Calculated properties

compound  space group  case  functional  remark  result
low-quartz SiO2(0001), bare, siloxane-terminated  -  Hf atom (in Cl3Hf; bonded to 3 Cl, and to 3 O of the surface) of the adsorbed product of the step HfCl4 → HfCl3* + Cl*, coverage 0.70 per nm²  HSE06 ΔSCF on r²SCAN+rVV10 geometries  not checked against measurements; the product may have lower forms; less sure for a transition metal in a compound  Hf 4f7/2 CLS relative to Hf coordinated to 4 Cl in an isolated HfCl4 molecule -1.19 eV
bare Pt(111)  -  ordered monolayer of the phosphonic acid C11H26NO3P (R-PO(OH)2 → RPO3H* + ½ H2, R = 11-aminoundecyl), 4.28 molecules per nm², 2 per cell  rev-vdW-DF2  this kind of calculation missed its lab check  z_max(molecules) − z_max(uncoated surface), excluding H atoms 15.0 Å
amorphous indium gallium zinc oxide with an atomic ratio of In:Ga:Zn = 4:1:1  -  H atom (of a hydroxyl; nearest O at 0.986 and 1.74 Å; its O has Ga at 2.12 Å (which has 5 O), In at 2.19 Å (6 O), In at 2.29 Å (6 O)) at interstitial H (charge +1; as a hydroxyl; nearest metals Ga at 2.7 Å, Ga at 2.7 Å, In at 2.8 Å, In at 2.8 Å and In at 3.0 Å)  DFT (r2SCAN)  such values missed their lab check, which had only other elements; a learned potential made the glass  NQCC C_Q for ²H 0.229 MHz; quadrupolar asymmetry parameter ηQ 0.03
MgO  Fm-3m  Sc on Mg's site next to Ti on Mg's site, charge +1, spin 1, about C2v symmetry, nucleus: Sc with 6 O at 2.10 to 2.13 Å, part of the defect, 2.88 Å from the atom with the most spin  hybrid DFT (HSE06)  transition-metal guests' couplings missed their lab check  isotropic ⁴⁵Sc hyperfine coupling constant A_iso -9.95 MHz; axial anisotropic part b of the scandium-45 hyperfine tensor (A∥ = a + 2b) -2.81 MHz
4H-SiC  P63mc  Mo on Si's site, 4H polytype, charge -1, spin 3/2, on the quasi-cubic site of Si, about Cs symmetry  hybrid DFT (HSE06)  -  sum of C atomic spin populations 0.47 electrons; sum of Mo atomic spin populations 1.95 electrons; sum of Si atomic spin populations 0.58 electrons
reaction SiH3CH3* → CH3* + SiH3* on Co/Si-terminated CoSi(100) precovered with 1.3 iPr-amd per nm²  -  1.56 nm² cell, iPr-amd: N,N'-diisopropylacetamidinate  harmonic transition-state theory on optB88-vdW//rev-vdW-DF2  the same calculation in rev-vdW-DF2 missed its lab check on clean surfaces' barriers; it may split as it lands; the barrier may be too high, as the path starts above the reactants' lowest state  log10 of the rate constant of the forward reaction in s⁻¹ at 200 °C 1.2; log10 of the rate constant of the forward reaction in s⁻¹ at 300 °C 3.1; log10 of the rate constant of the forward reaction in s⁻¹ at 400 °C 4.5
hydroxylated m-ZrO2(-111) with 4.5 bridging OH/nm²  -  band of the O-H stretch of hydrogen-bonded OH bonded to two Zr (one mode per cell) at the reacting site after the step O-H* + HfCl4 → O-HfCl3* + HCl, 1.3 nm² cell  rev-vdW-DF2  not checked against measurements; the product may have lower forms  infrared intensity per cell for polarization perpendicular to the surface 46 km/mol
Ru  P63/mmc, No. 194  random distribution of Pt on the Ru sublattice, 3.1 per 100 lattice sites, atoms at rest, averaged over directions  PBEsol + Kubo-Greenwood  -  residual resistivity ρ0 3.3 μΩ-cm; ratio of residual resistivity ρ0 to defect content 1.1 μΩ cm per % of sites
Cl⁺ fragment ion production via e⁻ + MoFCl5 → MoFCl4 + Cl⁺ + 2e⁻ in the gas phase  -  -  CCSD(T)//ωB97X-D3(BJ)  not checked against measurements; some of this molecule's thresholds have a large triples correction  thermochemical threshold Eth(0 K) 14.23 eV
reaction HCl* → Cl* + H* on Si-terminated PtSi(011) (axes b < a < c) precovered with 10.1 Si per nm²  -  1.58 nm² cell  RPBE//rev-vdW-DF2  not checked against measurements  reaction energy for separately adsorbed reactants and products -1.64 eV
individual B atom on an uncovered ZrN(100) substrate  -  -  transition-state theory on rev-vdW-DF2 with r²SCAN+rVV10's prefactor  the same calculation in r2SCAN+rVV10 missed its lab check on barriers; the program warned about an electronic state  adatom hop rate per path along the easy diffusion direction at 25 °C 4.9e-24 s⁻¹; adatom hop rate per path along the easy diffusion direction at 100 °C 9.7e-17 s⁻¹; adatom hop rate per path along the easy diffusion direction at 250 °C 2e-08 s⁻¹; adatom hop rate per path along the easy diffusion direction at 400 °C 0.00085 s⁻¹
amorphous ternary oxide containing gallium and zinc in a mole ratio of 5 to 1  -  O atom (bonded to 3 Ga; 3.74 Å from the defect) at interstitial H (charge +1; as a hydroxyl; nearest metals Ga at 2.3 Å, Ga at 2.3 Å, Ga at 2.5 Å, Ga at 3.3 Å and Ga at 3.3 Å)  HSE06 on r²SCAN geometries  such values missed their lab check; a learned potential made the glass  nuclear quadrupole coupling constant C_Q of ¹⁷O 5.51 MHz
amorphous ternary oxide containing indium and gallium in a mole ratio of 2 to 1  -  Ga atom (with a share of the trapped electrons; neighbours O at 1.82, 1.95 and 2.02 Å; nearest metal Ga at 2.49 Å; 2.31 Å from the defect) at an O vacancy holding one H (charge -1; as H on metal; the missing O was bonded to 2 In and 2 Ga; nearest metals In at 1.9 Å, Ga at 2.1 Å, In at 2.2 Å, Ga at 2.3 Å and Ga at 3.4 Å)  DFT (r2SCAN)  not checked against measurements; a learned potential made the glass; it may ionize in a larger cell; metals trap two of the electrons, and in HSE06 such forms are almost never as stable as charge +1; includes a lasting rearrangement of the glass; without the cell's charged background, about 0.2 eV higher per unit of positive charge; with the core hole its sign may differ  Ga 1s binding energy shift in the initial-state approximation, relative to the Ga mean in the pristine film 0.02 eV; Ga 1s binding energy shift in the initial-state approximation, relative to the same atom without the defect -0.16 eV
zinc-blende GaAs  -  tin-selenium pair (Sn_Ga–Se_As), charge 0  DFT (r2SCAN)  such values missed their lab check, which had only other elements; one k-point can split like atoms by about 0.3 eV  initial-state Ga 2p BE shift vs. the perfect crystal (avg. of 3 atoms, 2.8 Å from defect center) 0.20 eV; initial-state Ga 2p BE shift vs. the perfect crystal (avg. of 3 atoms, 5.0 Å from defect center) 0.04 eV; initial-state Ga 2p BE shift vs. the perfect crystal (avg. of 2 atoms, 5.9 Å from defect center) -0.13 eV
encounter complex of Rh(CH2CHCH2)(CO) and SiH2Cl2 en route to the oxidative-addition product Rh(CH2CHCH2)(SiH2Cl)Cl(CO) in the gas phase  -  singlet  PW6B95-D3(BJ)//ωB97X-D3(BJ)  not checked against measurements  ΔH_298 with respect to the isolated reactants -133.0 kJ/mol
SiO2/Si0.75Ge0.25(001) strained to Si  -  Si dangling bond (backed by two Si and one Ge, a centre of the Pb family) near the interface, 0.9 Å into the Si0.75Ge0.25 from interface 1, total charge 0, reaction: Si-H + NH3 → Si-NH2 + H2  RPBE  one path at one site in one model; not checked against measurements  forward activation energy 1.29 eV; reverse activation energy 1.14 eV; energy of reaction (final minus initial state) 0.15 eV
the reaction H2O* + O* → 2 OH* on Ir(211) precovered with 9.1 O per nm²  -  1.09 nm² cell  r²SCAN+rVV10//rev-vdW-DF2  the same calculation in rev-vdW-DF2 missed its lab check on clean surfaces' barriers; the layer has a lower arrangement that the search missed; the layer rearranges into a higher form than its reference, and a lower one may exist; the search may have missed a lower arrangement of the layer  change in apparent activation energy relative to the clean surface, both measured from the gas phase 0.82 eV
the reaction Ti(CH3)2Cp2* + H* → Ti(CH3)Cp2* + CH4* on Si-terminated C54-TiSi2(111) precovered with 13.2 H per nm²  -  1.82 nm² cell  harmonic transition-state theory on rev-vdW-DF2  this method missed its lab check on clean surfaces' barriers; the surface itself rearranges; the layer rearranges into a lower form than its reference; the layer has a lower arrangement that the search missed; the search may have missed a lower arrangement of the layer; may include a further rebuilding of the surface; only an estimate, as no saddle converged; may be too fast, as any rise to the separated fragments isn't counted  base-10 logarithm of the per-site forward rate constant in s⁻¹ at 200 °C and unit coverages 1.7; base-10 logarithm of the per-site forward rate constant in s⁻¹ at 300 °C and unit coverages 3.7; base-10 logarithm of the per-site forward rate constant in s⁻¹ at 400 °C and unit coverages 5.0
wurtzite AlN  P63mc, No. 186  lithium-germanium pair (Li_Al–Ge_Al), in its lowest form at each charge  DD-r²SCAN  the spin is unsure; not checked against measurements  relaxation volume ΔV_rel of the +1 charge state, Fermi energy at the valence band edge 4.8 Å3; relaxation volume ΔV_rel of the +1 charge state, Fermi energy at the conduction band edge 11.8 Å3; dE_f/dε_∥ ((001) biaxial strain, tension positive, charge state +1, EF = E_VBM) -12 meV/%; lowest slope of formation energy vs. tensile strain among defect orientations, uniaxial stress along [100], charge +1, Fermi level at the valence band maximum -22 meV/%; strain coefficient of the formation energy (tension positive) for uniaxial loading along [100] with free lateral relaxation, most positive over orientations, charge +1, Fermi level at EV 14 meV/%
a-Ti30Si45C25  -  melt-quenched  LDA on PBEsol geometries  some light atoms bonded to each other; not fully relaxed; a learned potential made the glass  N(EF) 0.44 states/(eV atom)
zircon-type HfSiO4  -  gold at an interstitial site  DD-RSH-CAM  -  dNN(Au–O) at q = +3 1.92 Å; dNN(Au–O) at q = +2 2.01 Å; dNN(Au–O) at q = +1 2.04 Å; dNN(Au–Si) at q = -1 2.26 Å
F-terminated monoclinic HfO2(001) (7.6 bridging F/nm²)  -  B atom (bonded to 3 F, and to O of the surface) of intact adsorbed BF3, coverage 0.95 per nm²  r²SCAN ΔSCF on r²SCAN+rVV10 geometries  not checked against measurements; one of several forms of this termination; the surface is metastable, as it has a lower form  B 1s CLS relative to B coordinated to 3 F in an isolated BF3 molecule -2.71 eV; initial-state contribution to the B 1s core-level shift relative to B bonded to 3 F in gas-phase BF3 -0.19 eV; final-state contribution to the B 1s core-level shift relative to B bonded to 3 F in gas-phase BF3 -2.52 eV
PtAl2  Fm-3m, No. 225  titanium diffusion via vacancies, on Al's site, paired with a vacancy of Al  RPBE on r²SCAN geometries  the same calculation in r2SCAN missed its lab check  Q at fixed vacancy concentration 0.95 eV
SiH(SiH3)(OH)-H + HO2⁻ reaction (aqueous Si-H oxidation, cluster model of Si)  -  3 further explicit waters, etchant at 1 mol/L, multistep oxidation  ωB97M-V/C-PCM//B3LYP-D4  this method missed its lab check; probably too high, as this functional overestimates saddles with a long O-O bond  ΔG‡ at 25 °C (maximum rise in G from the reactants or any prior minimum) 59.8 kJ/mol; log10 of the Eyring rate constant per bond (s⁻¹) at 25 °C and 1 M etchant 2.3
gas-phase ligand-exchange reaction IrCl(CO)3 + AlI3 → IrI(CO)3 + AlClI2  -  -  PW6B95-D3(BJ)//ωB97X-D3(BJ)  not checked against measurements  enthalpy of reaction at 298 K -44.4 kJ/mol
HfZrO4  Pc, No. 7  hydrogen-titanium pair (H_i–Ti_Hf), polar orthorhombic phase, Hf and Zr in alternate (001) planes, charge -2, spin 1/2, about C1 symmetry, nucleus: O with 2 Zr at 2.10 to 2.22 Å, 1 Ti at 2.14 Å and 1 Hf at 2.25 Å, 2.14 Å from the atom with the most spin  r²SCAN on HSE06 geometries  -  e²qQ/h for ¹⁷O -1.67 MHz; local spin population from Voronoi analysis 0.004 electrons
the reaction Hhfac* → hfac* + H* on Al/Cu-terminated η2-CuAl(001) (axes b < c < a)  -  Hhfac: hexafluoroacetylacetone (enol), hfac: hexafluoroacetylacetonate  rev-vdW-DF2  this method missed its lab check; the surface itself rearranges  activation energy (Ea) relative to the adsorbed reactant state 0.68 eV; ETS − E(gas-phase reactant) -2.28 eV
bixbyite In2O3  Ia-3  F on O's site next to a vacancy of In, on the In site with 6 O neighbours at a mean 2.19 Å, net spin 1 μB at charge -1 and 0 μB at charge -2  DFT (r2SCAN)  one charge is never the lowest (negative U); such barriers missed their lab check, and real ones can be far lower  electron capture barrier Eb (classical, CCD, initial charge state q = -1) 0.01 eV; electron capture barrier from Marcus theory (initial charge state -1) 0.00 eV
F⁻ attack on a Ge(OH)3-OGe(OH)3 cluster representing GeO2 with Ge–O bond rupture in aqueous medium  -  no further explicit waters, etchant at 1 mol/L, associative path  r²SCAN-D4/SMD//B3LYP-D4  this method missed its lab check; the vibrations don't confirm a saddle; with so few waters the barrier may be far off  ΔG‡ at 25 °C (maximum rise in G from the reactants or any prior minimum) 58.6 kJ/mol; log10 of the Eyring rate constant per bond (s⁻¹) at 25 °C and 1 M etchant 2.5
reaction Ni(EtCp)2* → Ni(EtCp)* + (EtCp)* on Al/Ni-terminated NiAl(110) precovered with 4.9 C2H5 per nm²  -  1.64 nm² cell  harmonic transition-state theory on RPBE//rev-vdW-DF2  only an estimate, as no saddle converged; may be too fast, as any rise to the separated fragments isn't counted  common logarithm of the reaction probability per surface collision from the gas phase at 300 °C, layer blocking not included -36.5
gaseous SeH(NiPr2)  -  name: (diisopropylamido)hydridoselenium  G0W0@ωB97X-D3(BJ)//ωB97X-D3(BJ)  not checked against measurements  electron binding energy of occupied level 17, numbered downward from the highest with degenerate levels taken together 22.1 eV; electron binding energy of occupied level 18, numbered downward from the highest with degenerate levels taken together 22.2 eV; electron binding energy of occupied level 19, numbered downward from the highest with degenerate levels taken together 23.7 eV; electron binding energy of occupied level 20, numbered downward from the highest with degenerate levels taken together 25.1 eV; electron binding energy of occupied level 21, numbered downward from the highest with degenerate levels taken together 28.0 eV
reaction Al(CH3)Cl2* → AlCl2* + CH3* on Al/Cu-terminated θ-CuAl2(101)  -  -  harmonic transition-state theory on r²SCAN+rVV10//rev-vdW-DF2  the same calculation in rev-vdW-DF2 missed its lab check on barriers  log10 of the rate constant of the forward reaction in s⁻¹ at 200 °C 6.2; log10 of the rate constant of the forward reaction in s⁻¹ at 300 °C 7.3; log10 of the rate constant of the forward reaction in s⁻¹ at 400 °C 8.0; log10 of the reverse rate constant in s⁻¹ at 300 °C, per site at unit coverages 8.4; log10 of the reaction probability per incident gas molecule at 300 °C 0.0